At the HSE06 ΔSCF level, an O atom (bonded to 1 In at 2.14 Å and 3 Hf at 2.21 to 2.40 Å; 1.5 Å into the amorphous HfO2 from the interface) in a stack of a-HfO2 on a-InGaZnO4 (remark: atoms' shifts narrowly missed their lab check; one small model of the interface; the band offset between the layers probably has the wrong sign) shows an O 1s binding energy shift relative to the average inside the amorphous InGaZnO4 of -0.04 eV. At the ωB97X-D3(BJ) level, the product complex of the gas-phase reaction Si(CH3)3(NHSi(CH3)3) + Si(NH2)(OSiH3)3 → Si(CH3)3(NHSi(OSiH3)3) + Si(CH3)3(NH2) (singlet; second reactant: a molecular model of an amino group on oxide; surface modeled: silicon oxynitride) shows a Si–N distance (bond broken in the reaction) of 4.39 Å, a MBO of the Si–N bond that breaks in the reaction of 0.00, a H–N distance (bond broken in the reaction) of 3.02 Å, a MBO of the H–N bond that breaks in the reaction of 0.00, a Si-N bond distance (bond that forms during the reaction) of 1.74 Å and a silicon-nitrogen bond order from Mayer analysis for the bond that the reaction forms of 1.03. According to r2SCAN+rVV10, a loss peak (mostly the Si-H stretch of SiH bonded to three Si) in the infrared difference spectrum (after less before, reacting groups only, field normal to the surface, 20 cm-1 line width) of the step Si-H* + SiMe3Cl → Si-SiMe3* + HCl on H-terminated Si(100)-(2×1) (one H per dimer atom) (1.2 nm² surface cell) (remark: not checked against measurements; this method's intensities are noisy on Si and Ge, and weak ones by twofold or more; the product may have lower forms) has a decrease in IR intensity per cell (single-line equivalent, matched by peak height) of 36 km/mol. At the r2SCAN-D4/SMD//B3LYP-D4 with 12 explicit outer waters level, the aqueous equilibrium [MoO2F4]²⁻ + HF ⇌ [MoOF5(OH)]²⁻ (remark: not checked against measurements, and ωB97M-V/SMD's mean absolute error on binding constants is 1.8 log units) shows a log10 equilibrium constant (25 °C) of -14.8. According to ωB97M-V/SMD//B3LYP-D4, the third intermediate in the aqueous cleavage of the Si-Si bond of Si(SiH3)F2-SiH3 (a cluster model of silicon) by water (helped by ethylenediamine) (3 further explicit waters, etchant at 1 mol/L, associative path; at this point: with the bond broken and a new group on the center) has an IAO charge on the central Si atom of 1.60 e, a leaving Si atom charge (IAO) of -0.32 e and a WBI of the newly formed Si–O bond of 0.99. According to r2SCAN + Boltzmann transport with a constant mean free path, Lu3Ru2Ge3 (Cmcm) (r2SCAN structure, axes a < b < c) (remark: this method missed its lab check; so anisotropic that a polycrystal's value can lie far from the mean) has a weak-field ordinary Hall coefficient at 295 K with the magnetic field along the a axis of 4.39 ×10⁻¹⁰ m³/C, a low-field ordinary Hall constant at 295 K for a field applied along the b direction (positive if hole-like) of 7.48 ×10⁻¹⁰ m³/C, a low-field ordinary Hall coeff. (295 K, B ∥ c, n-type negative) of 8.38 ×10⁻¹⁰ m³/C and a 295 K ordinary Hall coeff. (low field, avg. over directions, − for electrons, + for holes) of 6.75 ×10⁻¹⁰ m³/C. According to LDA on r2SCAN+rVV10 geometries, free-standing GeO2 in the rutile structure (P42/mnm, (101) slab, thickness = 6 cation layers) (2×1 supercell, 1 NH3 adsorbed on each surface per 46 Å² cell) (remark: not checked against measurements) has a γ_surf (mean of both faces, relative to the crystal and free NH3 at 0 K) of 1.18 J/m², an energy relative to bulk rutile (P42/mnm) and isolated NH3 at 0 K of 283.8 meV per cation and an average adsorption energy E_ads per NH3 molecule, referenced to the clean slab (negative if favourable) of -2.215 eV. According to r2SCAN+rVV10, a neutral Si atom on Al's site in clean AlN(11-20) (1.07 nm² cell) (remark: the reference has a trapped carrier, so it depends on that one's depth) has a mean length of the Si atom's bonds to the host (in the top atomic layer) of 1.77 Å, a mean length of the Si atom's bonds to the host (in the second atomic layer) of 1.77 Å, a mean length of the Si atom's bonds to the host (in the third atomic layer) of 1.78 Å and a mean length of the Si atom's bonds to the host (in the fifth atomic layer) of 1.78 Å.